Simulation summary

the elementary step MoO(OH)F2* + H* → MoOF2* + H2O* on Mo(110) was studied in rev-vdW-DF2 (remark: the saddle is only one stage's, and another may be higher; DFT didn't follow the whole path), where its transition-state Mo–O bond length for the bond being broken equals 2.08 angstrom, its length of the forming O-H bond in the transition state equals 1.32 angstrom, its absolute value of the transition-state imaginary frequency, frozen slab equals 1343 cm⁻¹, its q_ads(TS), net Bader charge equals -1.42 e and its E_ZPE(TS) − E_ZPE(IS) equals -0.10 eV.
the gas-phase dissociative ionization e⁻ + SiH2Et → SiHEt + H⁺ + 2 e⁻ was studied in ωB97M-V//ωB97X-D3(BJ) (remark: not checked against measurements), where its thermochemical reaction threshold ΔE(0 K) equals 16.21 eV.
Within rev-vdW-DF2 with spin-orbit coupling, a stack of α-In2Se3-type In2S3 (fourfold side down), α-In2Se3-type In2S3 (fourfold side down) and α-In2Se3-type In2S3 (fourfold side up) (bottom to top) in AbBcA BcCaB CbAaC stacking (stacking written from the bottom layer up, anion sites capitalized) (remark: not checked against measurements; rough, as the gap is nearly or fully closed) is found to have a mean on-site electrostatic potential of layer 2 with respect to that of layer 1 (layers labeled from the bottom) of -1125.2 mV and a mean on-site electrostatic potential of layer 3 with respect to that of layer 2 (layers labeled from the bottom) of 96.1 mV.
Within transition-state theory on ωB97M-V//PBE0-D3(BJ), the gas-phase reaction Zr(NEtMe)4 → Zr(NHMe)(NEtMe)3 + C2H4 (remark: not checked against measurements) is found to have a log10 of the high-pressure-limit rate constant in s⁻¹ at 200 °C of -16.5, a log10 of the high-pressure-limit rate constant in s⁻¹ at 300 °C of -11.3 and a log10 of the high-pressure-limit rate constant in s⁻¹ at 400 °C of -7.6.
Within TASK on r2SCAN geometries, heavily silicon-doped InP (F-43m, 1.2×10²¹ dopant atoms/cm³ on 6.25% of the phosphorus sites) (periodic impurity array (q = 0), undoped r2SCAN+rVV10 latt. params., w/o SOC) (remark: the same calculation in HSE06 missed its lab check) is found to have a Burstein–Moss shift of the undoped host at the same hole concentration in the rigid-band approximation of 0.502 eV, an optical effective mass m*_opt (undoped host, rigid bands, same hole concentration) of 0.520 m_e and an unscreened plasma energy of the undoped host in the rigid-band approximation at the same hole concentration of 1.80 eV.
The reaction O-H* + TiBr4 → O-TiBr3* + HBr on methylated amorphous SiO2 (a model of SiOCH), with 2.8 Si-CH3 and 1.4 OH per nm² (1.45 nm² cell) was studied in optB88-vdW//r2SCAN+rVV10 (remark: not checked against measurements; one patch of a glass that a learned potential made; the slab may have a lower form), where its ΔE, separated reactants → adsorbed products equals -0.70 eV, its E(separated products) − E(separated reactants) equals -0.30 eV, its energy of the separated products relative to the separated reactants, with surface annealing equals -0.43 eV and its E_des of the gaseous product equals 0.40 eV.
Within optB88-vdW//rev-vdW-DF2, the formation of RuO* and chd* from RuO(chd)* on the Ru(0001) facet (chd: 1,3-cyclohexadiene) (remark: this method puts whole depositions too far uphill) is found to have a reaction energy for separately adsorbed reactants and products of 0.20 eV.
Methoxo(methyl)bis(methylcyclopentadienyl)hafnium adsorbed on a full inhibitor layer of (dimethylamino)trimethylsilane (bound by SiMe3(NMe2) + H* → SiC3H9* + C2H7N; 2.5 per nm²), less one molecule per cell, on amorphous HfO2 with 6.7 OH per 100 Å² of surface (cell footprint 1.19 nm²) was studied in rev-vdW-DF2//r2SCAN+rVV10 (remark: not checked against measurements; one patch of a glass that a learned potential made), where its molecular E_ads, negative for exothermic adsorption equals -0.95 eV.
polar orthorhombic ZrO2 (space group Pca2_1) with 3.12% of the cations replaced by Mg and 3.12% by W (at zero stress, single quasirandom Zr30MgWO64 supercell without domain walls, tensor axes: 1 long axis, 3 along P (P = 0 in fluorite)) was studied in r2SCAN (remark: not checked against measurements), where its d33 piezoelectric coefficient equals -2.2 pm/V, its d31 piezoelectric coefficient equals -7.0 pm/V, its d32 piezoelectric coefficient equals -2.8 pm/V, its d15 piezoelectric coefficient equals -5.3 pm/V, its d24 piezoelectric coefficient equals 8.5 pm/V and its film piezoelectric modulus d33,f under substrate clamping, along c equals -4.68 pm/V.
Within HISS + transition-state theory with r2SCAN prefactors, V_O in a-InGaZnO4 (cooling rate 270 K/ps) (168-atom model no. 8) (remark: a learned potential made the glass; not checked against measurements; corrected for the glass's own relaxation) is found to have a log10 D (cm²/s) at 100 °C, EF at the CBM, with trapping in charge state 0 of -23.2, a log10 D (cm²/s) at 200 °C, EF at the CBM, with trapping in charge state 0 of -18.7, a log10 D (cm²/s) at 300 °C, EF at the CBM, with trapping in charge state 0 of -15.8 and a log10 D (cm²/s) at 400 °C, EF at the CBM, with trapping in charge state 0 of -13.7.
Randomly distributed substitutional C on Si sites in nickel monosilicide (Pnma) (Si-site fraction 24%, overall site fraction 12.0/100) was studied in PBEsol (remark: many defects may have changed form on relaxing; not fully relaxed), where its typical nearest-neighbour C–C separation equals 3.00 angstrom, its typical distance d(C–Si) to the closest Si atom equals 2.60 angstrom, its typical distance d(C–Ni) to the closest Ni atom equals 1.93 angstrom, its typical nearest-neighbour Si–Si separation equals 2.60 angstrom, its typical distance d(Si–Ni) to the closest Ni atom equals 2.26 angstrom and its typical nearest-neighbour Ni–Ni separation equals 2.47 angstrom.
Ge-doped polar orthorhombic (Pca2_1) ZrO2 with Ge on 3.12% of the cation sites and uncompensated vacancies on 3.12% of the O sites (at zero stress, single quasirandom Zr31GeO62 supercell without domain walls, tensor axes: 1 long axis, 3 along P (P = 0 in fluorite)) was studied in LDA (remark: not checked against measurements), where its 33 component of the piezoelectric stress tensor e equals -1.87 C m⁻², its 31 component of the piezoelectric stress tensor e equals -1.20 C m⁻², its 32 component of the piezoelectric stress tensor e equals -1.96 C m⁻², its 15 component of the piezoelectric stress tensor e equals -0.16 C m⁻² and its 24 component of the piezoelectric stress tensor e equals 0.75 C m⁻².
the reaction Mo((CH3)3CN)2(N(CH3)2)2* → Mo((CH3)3CN)2(CH3NCH2)(N(CH3)2)* + H* on Si-terminated Mo3Si(110) was studied in RPBE//rev-vdW-DF2 (remark: this method puts whole depositions too far uphill), where its reaction energy for separately adsorbed reactants and products equals 0.38 eV.
A tungsten atom occupying a hafnium lattice site (W(Hf)) in ordered Hf0.5Zr0.5O2 (Pc) (net magnetization 3 μB (q = -1), 2 μB (q = -2)) was studied in DD-r2SCAN (remark: one charge is never the lowest (negative U); from an extrapolated curve; such barriers missed their lab check, and real ones can be far lower), where its ΔEb for electron capture, q = -1 (classical, from potential energy curves along the configuration coordinate) equals 0.02 eV and its Marcus barrier for conduction-band electron capture by the -1 charge state equals 0.03 eV.
Within r2SCAN on r2SCAN+rVV10 geometries, one triplet O2 molecule in organosilicate glass (SiCOH) in porous form (methyl:Si = 2:3, cell formula Si27C18O45H54) (guest in the most stable position of one cell, its centre 2.64 Å from the nearest atom of the empty glass, nearest guest–host pair O–H at 2.70 Å) (remark: not checked against measurements; the glass is a bond-switching model; the search can miss sites where the gas takes an electron or reacts) is found to have an incorporation energy relative to the isolated gas species (negative if bound) of -0.07 eV.
Within ωB97M-V//ωB97X-D3(BJ), the gas-phase reaction e + CH2NH2 → NH2CH + H⁺ + 2e (parent molecule: aminomethyl radical) (remark: not checked against measurements) is found to have a thermochemical reaction threshold ΔE(0 K) of 16.52 eV.